Relaxed structures from a DFT study of atomic O adsorbed on Rh(211) precovered with 1.7 (EtCp) per nm²

They can include metastable forms and reference structures, such as a clean host or a free molecule. Learned potentials proposed many of the starting structures, and made any amorphous part.

A slab (C21H27ORh120), relaxed in rev-vdW-DF2 with the first 60 atoms held:
169
Lattice="13.4753 0 0 -2.6951 13.2031 0 0 0 25" pbc="T T F"
Rh 6.738 0 6
Rh -0.27 1.32 6
Rh 6.199 2.641 6
Rh -0.808 3.961 6
Rh 5.66 5.281 6
Rh -1.347 6.601 6
Rh 5.121 7.922 6
Rh -1.887 9.242 6
Rh 4.582 10.562 6
Rh -2.426 11.883 6
Rh 2.156 0.44 6.778
Rh 8.624 1.76 6.778
Rh 1.617 3.081 6.778
Rh 8.085 4.401 6.778
Rh 1.078 5.721 6.778
Rh 7.546 7.042 6.778
Rh 0.539 8.362 6.778
Rh 7.007 9.682 6.778
Rh 0 11.002 6.778
Rh 6.468 12.323 6.778
Rh 11.05 0.88 7.556
Rh 4.043 2.2 7.556
Rh 10.511 3.521 7.556
Rh 3.504 4.841 7.556
Rh 9.972 6.161 7.556
Rh 2.965 7.482 7.556
Rh 9.433 8.802 7.556
Rh 2.426 10.122 7.556
Rh 8.894 11.443 7.556
Rh 1.887 12.763 7.556
Rh 0 0 8.334
Rh 6.468 1.32 8.334
Rh -0.539 2.641 8.334
Rh 5.929 3.961 8.334
Rh -1.078 5.281 8.334
Rh 5.39 6.601 8.334
Rh -1.617 7.922 8.334
Rh 4.851 9.242 8.334
Rh -2.156 10.562 8.334
Rh 4.312 11.883 8.334
Rh 8.894 0.44 9.112
Rh 1.887 1.76 9.112
Rh 8.355 3.081 9.112
Rh 1.347 4.401 9.112
Rh 7.816 5.721 9.112
Rh 0.808 7.042 9.112
Rh 7.277 8.362 9.112
Rh 0.27 9.682 9.112
Rh 6.738 11.002 9.112
Rh -0.269 12.323 9.112
Rh 4.312 0.88 9.89
Rh 10.78 2.2 9.89
Rh 3.773 3.521 9.89
Rh 10.241 4.841 9.89
Rh 3.234 6.161 9.89
Rh 9.702 7.482 9.89
Rh 2.695 8.802 9.89
Rh 9.163 10.122 9.89
Rh 2.156 11.443 9.89
Rh 8.624 12.763 9.89
Rh 13.198 1.316 10.653
Rh 6.179 2.64 10.664
Rh 12.648 3.963 10.664
Rh 5.643 5.28 10.656
Rh 12.116 6.6 10.66
Rh 5.111 7.915 10.656
Rh 11.573 9.237 10.669
Rh 4.563 10.56 10.662
Rh 11.035 11.878 10.655
Rh 4.026 13.199 10.658
Rh 2.136 0.42 11.417
Rh 8.604 1.757 11.413
Rh 1.589 3.078 11.399
Rh 8.061 4.406 11.41
Rh 1.06 5.739 11.419
Rh 7.533 7.025 11.413
Rh 0.526 8.351 11.424
Rh 6.988 9.669 11.39
Rh -0.023 10.999 11.425
Rh 6.447 12.33 11.409
Rh 11.059 0.891 12.152
Rh 4.049 2.19 12.193
Rh 10.502 3.524 12.207
Rh 3.5 4.853 12.198
Rh 9.974 6.16 12.193
Rh 2.967 7.485 12.184
Rh 9.442 8.78 12.206
Rh 2.427 10.132 12.213
Rh 8.885 11.445 12.189
Rh 1.884 12.757 12.185
Rh 6.476 1.311 13.035
Rh 12.911 2.64 13.032
Rh 5.921 3.972 13.028
Rh 12.389 5.285 13.023
Rh 5.387 6.61 13.032
Rh 11.855 7.912 13.027
Rh 4.845 9.241 13.019
Rh 11.312 10.566 13.032
Rh 4.319 11.886 13.043
Rh 10.761 13.2 13.038
Rh 1.847 1.779 13.673
Rh 8.312 3.079 13.666
Rh 1.32 4.365 13.667
Rh 7.254 8.385 13.681
Rh 0.242 9.676 13.668
Rh 6.711 10.97 13.678
Rh 8.837 0.42 13.775
Rh 7.759 5.721 13.821
Rh -0.342 12.332 13.835
Rh 0.759 7.021 13.884
Rh 4.242 0.887 14.448
Rh 3.729 3.512 14.401
Rh 2.701 8.787 14.438
Rh 9.11 10.145 14.416
Rh 10.752 2.219 14.46
Rh 10.177 4.806 14.478
Rh 3.19 6.115 14.481
Rh 9.634 7.476 14.483
Rh 2.082 11.441 14.467
Rh 8.61 12.702 14.473
O 10.033 0.666 15.429
C 7.863 5.758 15.969
C 0.715 6.283 15.967
C 0.694 7.715 16.011
C -0.186 12.457 15.995
H -0.161 5.64 16.073
H 5.465 8.157 16.073
H -0.206 8.316 16.136
H 6.818 5.566 16.242
H 10.851 9.573 16.244
C 3.151 0.561 16.277
H 4.984 3.187 16.312
C 8.908 4.75 16.254
C 2.084 5.846 16.309
C 8.489 7.068 16.272
C 2.045 8.202 16.35
C 0.858 11.447 16.264
H -1.227 12.277 16.289
H 8.677 3.717 16.521
C 2.096 12.116 16.547
C 4.546 0.364 16.574
H 2.57 1.44 16.564
C 10.128 5.428 16.581
C 9.87 6.876 16.62
C 2.891 7.015 16.552
H 7.899 7.938 16.564
H 0.606 10.434 16.571
H 2.288 4.865 16.744
H 6.486 1.216 16.816
H 2.184 9.086 16.981
H 2.967 11.669 17.033
H 10.978 4.973 17.095
C 5.082 8.205 17.107
H 4.574 9.175 17.217
C 5.49 1.299 17.287
C 5.061 2.761 17.34
H 4.673 6.077 17.267
H 11.773 7.495 17.348
C 10.546 9.281 17.269
C 4.14 7.036 17.39
H 9.5 9.598 17.414
C 10.716 7.779 17.479
H 4.086 2.887 17.837
H 5.934 8.194 17.804
H 5.8 3.369 17.884
H 11.163 9.852 17.98
H 5.614 0.922 18.321
H 3.823 7.076 18.453
H 10.478 7.534 18.534

A slab (C21H27ORh120), relaxed in rev-vdW-DF2 with the first 60 atoms held:
169
Lattice="13.4753 0 0 -2.6951 13.2031 0 0 0 25" pbc="T T F"
Rh 6.738 0 6
Rh -0.27 1.32 6
Rh 6.199 2.641 6
Rh -0.808 3.961 6
Rh 5.66 5.281 6
Rh -1.347 6.601 6
Rh 5.121 7.922 6
Rh -1.887 9.242 6
Rh 4.582 10.562 6
Rh -2.426 11.883 6
Rh 2.156 0.44 6.778
Rh 8.624 1.76 6.778
Rh 1.617 3.081 6.778
Rh 8.085 4.401 6.778
Rh 1.078 5.721 6.778
Rh 7.546 7.042 6.778
Rh 0.539 8.362 6.778
Rh 7.007 9.682 6.778
Rh 0 11.002 6.778
Rh 6.468 12.323 6.778
Rh 11.05 0.88 7.556
Rh 4.043 2.2 7.556
Rh 10.511 3.521 7.556
Rh 3.504 4.841 7.556
Rh 9.972 6.161 7.556
Rh 2.965 7.482 7.556
Rh 9.433 8.802 7.556
Rh 2.426 10.122 7.556
Rh 8.894 11.443 7.556
Rh 1.887 12.763 7.556
Rh 0 0 8.334
Rh 6.468 1.32 8.334
Rh -0.539 2.641 8.334
Rh 5.929 3.961 8.334
Rh -1.078 5.281 8.334
Rh 5.39 6.601 8.334
Rh -1.617 7.922 8.334
Rh 4.851 9.242 8.334
Rh -2.156 10.562 8.334
Rh 4.312 11.883 8.334
Rh 8.894 0.44 9.112
Rh 1.887 1.76 9.112
Rh 8.355 3.081 9.112
Rh 1.347 4.401 9.112
Rh 7.816 5.721 9.112
Rh 0.808 7.042 9.112
Rh 7.277 8.362 9.112
Rh 0.27 9.682 9.112
Rh 6.738 11.002 9.112
Rh -0.269 12.323 9.112
Rh 4.312 0.88 9.89
Rh 10.78 2.2 9.89
Rh 3.773 3.521 9.89
Rh 10.241 4.841 9.89
Rh 3.234 6.161 9.89
Rh 9.702 7.482 9.89
Rh 2.695 8.802 9.89
Rh 9.163 10.122 9.89
Rh 2.156 11.443 9.89
Rh 8.624 12.763 9.89
Rh 13.196 1.318 10.664
Rh 6.183 2.635 10.661
Rh 12.651 3.952 10.662
Rh 5.639 5.276 10.658
Rh 12.106 6.599 10.656
Rh 5.107 7.921 10.655
Rh 11.575 9.242 10.654
Rh 4.561 10.565 10.66
Rh 11.032 11.883 10.669
Rh 4.028 13.199 10.66
Rh 2.141 0.448 11.414
Rh 8.613 1.743 11.405
Rh 1.608 3.07 11.417
Rh 8.065 4.397 11.392
Rh 1.053 5.706 11.399
Rh 7.515 7.059 11.43
Rh 0.516 8.355 11.392
Rh 6.98 9.671 11.435
Rh -0.022 11.006 11.402
Rh 6.448 12.32 11.425
Rh 11.057 0.877 12.19
Rh 4.043 2.204 12.195
Rh 10.521 3.517 12.193
Rh 3.505 4.841 12.217
Rh 9.965 6.174 12.194
Rh 2.96 7.474 12.168
Rh 9.43 8.806 12.182
Rh 2.425 10.11 12.195
Rh 8.893 11.451 12.219
Rh 1.888 12.78 12.201
Rh 0.003 0.004 13.042
Rh 6.467 1.329 13.029
Rh -0.531 2.639 13.031
Rh 5.92 3.956 13.023
Rh -1.079 5.285 13.032
Rh 5.373 6.592 13.006
Rh 11.851 7.939 13.036
Rh 4.828 9.241 13.009
Rh 11.318 10.556 13.024
Rh 4.302 11.893 13.039
Rh 8.32 3.099 13.668
Rh 1.334 4.448 13.687
Rh 7.787 5.689 13.667
Rh 0.746 7.041 13.677
Rh 0.277 9.658 13.701
Rh 6.711 10.995 13.671
Rh -0.279 12.29 13.683
Rh 8.826 0.444 13.82
Rh 1.838 1.742 13.827
Rh 7.218 8.341 13.897
Rh 10.198 4.835 14.398
Rh 9.159 10.105 14.443
Rh 2.109 11.398 14.411
Rh 4.263 0.845 14.475
Rh 10.7 2.21 14.458
Rh 3.703 3.523 14.47
Rh 3.21 6.149 14.517
Rh 9.652 7.438 14.472
Rh 2.667 8.842 14.529
Rh 8.549 12.765 14.48
O 3.223 7.546 15.787
C 8.934 0.543 15.971
C 1.985 1.754 15.981
H 6.46 4.191 16.045
C 7.183 7.586 15.98
C 7.145 9.016 16.031
H -1.532 9.449 16.001
H 6.308 6.945 16.099
C 9.527 1.87 16.25
H 6.23 9.591 16.185
H 7.896 0.327 16.252
C 3.07 0.789 16.274
H 0.952 1.516 16.259
C 2.561 3.087 16.267
C 8.56 7.163 16.305
C 7.312 12.772 16.262
H 11.186 4.575 16.404
C 8.497 9.517 16.354
H 8.916 2.736 16.508
C 9.36 8.339 16.543
C 11.216 0.282 16.563
C 4.268 1.518 16.576
C 10.918 1.725 16.588
C 3.955 2.954 16.601
H 1.947 3.944 16.556
H 7.088 11.756 16.581
H 0.178 12.961 16.575
H 8.779 6.183 16.737
H 12.786 2.71 16.936
C -1.893 9.513 17.041
H 8.638 10.401 16.984
H 5.147 1.098 17.067
C 6.261 3.934 17.1
H 9.393 13.065 17.07
H 4.352 4.963 17.217
H 11.152 7.399 17.224
H 11.092 10.493 17.159
H 6.691 2.936 17.284
C 11.768 2.701 17.362
C 4.76 3.954 17.391
C 11.237 4.129 17.427
C 10.629 8.361 17.354
H 6.791 4.653 17.744
H -1.019 9.488 17.71
H 10.232 4.176 17.875
H 11.906 4.773 18.015
H 11.876 2.309 18.393
H 10.334 8.412 18.422
H 4.6 3.733 18.466

A slab (C21H27ORh120), relaxed in rev-vdW-DF2 with the first 60 atoms held:
169
Lattice="13.4753 0 0 -2.6951 13.2031 0 0 0 25" pbc="T T F"
Rh 6.738 0 6
Rh -0.27 1.32 6
Rh 6.199 2.641 6
Rh -0.808 3.961 6
Rh 5.66 5.281 6
Rh -1.347 6.601 6
Rh 5.121 7.922 6
Rh -1.887 9.242 6
Rh 4.582 10.562 6
Rh -2.426 11.883 6
Rh 2.156 0.44 6.778
Rh 8.624 1.76 6.778
Rh 1.617 3.081 6.778
Rh 8.085 4.401 6.778
Rh 1.078 5.721 6.778
Rh 7.546 7.042 6.778
Rh 0.539 8.362 6.778
Rh 7.007 9.682 6.778
Rh 0 11.002 6.778
Rh 6.468 12.323 6.778
Rh 11.05 0.88 7.556
Rh 4.043 2.2 7.556
Rh 10.511 3.521 7.556
Rh 3.504 4.841 7.556
Rh 9.972 6.161 7.556
Rh 2.965 7.482 7.556
Rh 9.433 8.802 7.556
Rh 2.426 10.122 7.556
Rh 8.894 11.443 7.556
Rh 1.887 12.763 7.556
Rh 0 0 8.334
Rh 6.468 1.32 8.334
Rh -0.539 2.641 8.334
Rh 5.929 3.961 8.334
Rh -1.078 5.281 8.334
Rh 5.39 6.601 8.334
Rh -1.617 7.922 8.334
Rh 4.851 9.242 8.334
Rh -2.156 10.562 8.334
Rh 4.312 11.883 8.334
Rh 8.894 0.44 9.112
Rh 1.887 1.76 9.112
Rh 8.355 3.081 9.112
Rh 1.347 4.401 9.112
Rh 7.816 5.721 9.112
Rh 0.808 7.042 9.112
Rh 7.277 8.362 9.112
Rh 0.27 9.682 9.112
Rh 6.738 11.002 9.112
Rh -0.269 12.323 9.112
Rh 4.312 0.88 9.89
Rh 10.78 2.2 9.89
Rh 3.773 3.521 9.89
Rh 10.241 4.841 9.89
Rh 3.234 6.161 9.89
Rh 9.702 7.482 9.89
Rh 2.695 8.802 9.89
Rh 9.163 10.122 9.89
Rh 2.156 11.443 9.89
Rh 8.624 12.763 9.89
Rh 5.644 5.275 10.649
Rh 13.2 1.314 10.656
Rh 6.181 2.64 10.665
Rh 12.648 3.957 10.656
Rh 12.111 6.599 10.655
Rh 5.1 7.914 10.661
Rh 11.571 9.244 10.661
Rh 4.558 10.564 10.661
Rh 11.035 11.88 10.656
Rh 4.026 13.201 10.658
Rh 2.138 0.424 11.422
Rh 8.603 1.755 11.414
Rh 1.592 3.073 11.399
Rh 8.062 4.408 11.415
Rh 1.063 5.723 11.388
Rh 7.531 7.023 11.421
Rh 0.525 8.366 11.394
Rh 6.984 9.668 11.391
Rh -0.022 11.007 11.427
Rh 6.448 12.33 11.41
Rh 11.062 0.891 12.15
Rh 4.051 2.195 12.192
Rh 10.505 3.519 12.196
Rh 3.502 4.848 12.201
Rh 9.971 6.157 12.184
Rh 2.967 7.489 12.209
Rh 9.443 8.781 12.198
Rh 2.431 10.127 12.238
Rh 8.885 11.446 12.185
Rh 1.886 12.756 12.189
Rh 13.463 -0.001 13.042
Rh 6.478 1.313 13.034
Rh 12.919 2.65 13.034
Rh 5.93 3.974 13.032
Rh -1.076 5.28 13.026
Rh 5.4 6.598 13.007
Rh -1.615 7.92 13.024
Rh 4.839 9.248 13.002
Rh 11.314 10.567 13.034
Rh 4.323 11.889 13.043
Rh 1.849 1.79 13.676
Rh 8.317 3.082 13.669
Rh 1.328 4.403 13.687
Rh 0.758 7.022 13.673
Rh 7.252 8.379 13.699
Rh 0.25 9.658 13.679
Rh 6.714 10.97 13.677
Rh 8.839 0.421 13.778
Rh -0.335 12.328 13.842
Rh 7.77 5.728 13.875
Rh 4.237 0.897 14.445
Rh 3.723 3.527 14.403
Rh 10.204 4.801 14.447
Rh 9.113 10.143 14.413
Rh 10.755 2.211 14.453
Rh 3.202 6.144 14.49
Rh 9.667 7.482 14.453
Rh 2.62 8.77 14.524
Rh 2.089 11.443 14.471
Rh 8.614 12.7 14.471
O 10.037 0.66 15.432
H 6.119 8.217 15.737
C 8.034 5.805 16.044
C -0.163 12.44 16.004
C 3.123 0.571 16.267
H 4.953 3.264 16.275
C 9.051 4.758 16.284
C 8.729 7.09 16.327
H 10.638 9.65 16.28
H 5.296 10.523 16.265
C 0.921 11.472 16.283
H -1.196 12.225 16.302
H 6.998 5.649 16.366
C 2.368 6.495 16.442
C 1.889 7.89 16.441
H 2.509 1.433 16.537
C 10.318 5.384 16.534
C 3.807 6.544 16.544
C 2.133 12.2 16.54
C 4.526 0.434 16.564
H 8.793 3.735 16.562
C 10.125 6.839 16.563
C 4.207 7.931 16.6
C 3.029 8.746 16.635
H 0.715 10.454 16.614
H 1.739 5.656 16.74
H -1.381 7.626 16.68
H 8.208 7.981 16.674
H 0.858 8.158 16.671
C 5.602 8.418 16.718
H 6.442 1.323 16.849
H 4.456 5.724 16.854
H 11.185 4.898 16.986
H 3.01 9.765 17.009
H 3.034 11.81 17.018
C 5.756 9.898 17.05
H 6.818 10.178 17.101
C 11.136 7.743 17.218
C 5.432 1.396 17.29
C 4.98 2.851 17.312
C 10.763 9.22 17.296
H 6.136 7.784 17.449
H 3.98 2.969 17.756
H -1.923 9.799 17.801
H 5.685 3.473 17.885
H 9.826 9.378 17.851
H 5.291 10.149 18.017
H 11.315 7.358 18.242
H 5.532 1.036 18.334

A slab (C21H27ORh120), relaxed in rev-vdW-DF2 with the first 60 atoms held:
169
Lattice="13.4753 0 0 -2.6951 13.2031 0 0 0 25" pbc="T T F"
Rh 6.738 0 6
Rh -0.27 1.32 6
Rh 6.199 2.641 6
Rh -0.808 3.961 6
Rh 5.66 5.281 6
Rh -1.347 6.601 6
Rh 5.121 7.922 6
Rh -1.887 9.242 6
Rh 4.582 10.562 6
Rh -2.426 11.883 6
Rh 2.156 0.44 6.778
Rh 8.624 1.76 6.778
Rh 1.617 3.081 6.778
Rh 8.085 4.401 6.778
Rh 1.078 5.721 6.778
Rh 7.546 7.042 6.778
Rh 0.539 8.362 6.778
Rh 7.007 9.682 6.778
Rh 0 11.002 6.778
Rh 6.468 12.323 6.778
Rh 11.05 0.88 7.556
Rh 4.043 2.2 7.556
Rh 10.511 3.521 7.556
Rh 3.504 4.841 7.556
Rh 9.972 6.161 7.556
Rh 2.965 7.482 7.556
Rh 9.433 8.802 7.556
Rh 2.426 10.122 7.556
Rh 8.894 11.443 7.556
Rh 1.887 12.763 7.556
Rh 0 0 8.334
Rh 6.468 1.32 8.334
Rh -0.539 2.641 8.334
Rh 5.929 3.961 8.334
Rh -1.078 5.281 8.334
Rh 5.39 6.601 8.334
Rh -1.617 7.922 8.334
Rh 4.851 9.242 8.334
Rh -2.156 10.562 8.334
Rh 4.312 11.883 8.334
Rh 8.894 0.44 9.112
Rh 1.887 1.76 9.112
Rh 8.355 3.081 9.112
Rh 1.347 4.401 9.112
Rh 7.816 5.721 9.112
Rh 0.808 7.042 9.112
Rh 7.277 8.362 9.112
Rh 0.27 9.682 9.112
Rh 6.738 11.002 9.112
Rh -0.269 12.323 9.112
Rh 4.312 0.88 9.89
Rh 10.78 2.2 9.89
Rh 3.773 3.521 9.89
Rh 10.241 4.841 9.89
Rh 3.234 6.161 9.89
Rh 9.702 7.482 9.89
Rh 2.695 8.802 9.89
Rh 9.163 10.122 9.89
Rh 2.156 11.443 9.89
Rh 8.624 12.763 9.89
Rh 13.199 1.315 10.66
Rh 6.182 2.635 10.669
Rh 12.649 3.956 10.659
Rh 5.643 5.271 10.65
Rh 12.108 6.597 10.659
Rh 5.103 7.917 10.657
Rh 11.57 9.244 10.661
Rh 4.559 10.57 10.659
Rh 11.037 11.882 10.661
Rh 4.029 13.201 10.661
Rh 2.145 0.426 11.417
Rh 8.609 1.75 11.424
Rh 1.6 3.069 11.402
Rh 8.062 4.396 11.425
Rh 1.059 5.717 11.388
Rh 7.52 7.021 11.419
Rh 0.517 8.367 11.394
Rh 6.973 9.678 11.402
Rh -0.022 11.006 11.421
Rh 6.454 12.343 11.421
Rh 11.054 0.885 12.184
Rh 4.051 2.183 12.207
Rh 10.511 3.529 12.211
Rh 3.501 4.846 12.198
Rh 9.969 6.156 12.184
Rh 2.958 7.488 12.169
Rh 9.437 8.793 12.19
Rh 2.426 10.127 12.217
Rh 8.892 11.456 12.197
Rh 1.889 12.757 12.196
Rh -0.002 0.01 13.038
Rh 6.464 1.31 13.028
Rh -0.539 2.651 13.024
Rh 5.925 3.963 13.031
Rh -1.076 5.279 13.041
Rh 5.371 6.591 13.015
Rh -1.616 7.921 13.033
Rh 4.825 9.25 13.011
Rh -2.155 10.566 13.031
Rh 4.308 11.889 13.023
Rh 1.863 1.789 13.684
Rh 8.328 3.073 13.67
Rh 1.346 4.427 13.699
Rh 0.752 7.022 13.674
Rh 7.239 8.381 13.674
Rh 0.274 9.634 13.684
Rh 6.714 10.967 13.668
Rh 7.744 5.731 13.835
Rh -0.326 12.318 13.816
Rh 8.846 0.421 13.887
Rh 10.788 2.187 14.438
Rh 3.723 3.549 14.417
Rh 9.629 7.489 14.446
Rh 9.119 10.114 14.4
Rh 4.241 0.873 14.482
Rh 10.165 4.84 14.465
Rh 3.211 6.12 14.528
Rh 2.671 8.8 14.521
Rh 2.092 11.407 14.476
Rh 8.581 12.718 14.481
O 3.161 7.508 15.803
C 8.781 1.114 16.011
C 7.893 5.857 15.993
C -0.223 12.356 15.966
C 6.108 12.886 15.969
H 0.07 1.576 16.075
H 7.88 1.715 16.138
H 5.233 12.242 16.078
H -1.267 12.157 16.236
C 3.087 0.467 16.268
C 10.132 1.603 16.349
H 5.388 3.003 16.253
C 8.938 4.847 16.262
H 6.852 5.678 16.289
C 8.534 7.164 16.273
H 10.36 9.792 16.315
C 0.83 11.356 16.254
C 7.479 12.451 16.31
C 10.176 5.517 16.545
H 0.605 10.323 16.525
C 4.47 0.285 16.62
C 10.979 0.418 16.552
H 2.492 1.334 16.555
H 8.687 3.834 16.57
C 9.93 6.968 16.571
H 7.953 8.042 16.561
C 2.044 12.043 16.582
H 7.683 11.471 16.747
H 11.867 7.826 16.814
H 10.27 2.488 16.98
H 11.046 5.07 17.033
C -0.311 1.616 17.11
H 2.896 11.593 17.096
H 12.651 2.583 17.227
H 6.367 0.938 17.335
C 5.101 2.698 17.28
C 10.871 7.904 17.286
C 10.438 9.365 17.343
H 10.071 12.689 17.262
C 12.229 0.441 17.389
H 4.052 2.994 17.441
C 5.306 1.199 17.478
H 0.542 1.606 17.806
H 9.463 9.486 17.839
H 11.175 9.974 17.887
H 5.717 3.278 17.985
H 10.997 7.526 18.32
H 11.913 0.475 18.452
H 5.083 0.942 18.533
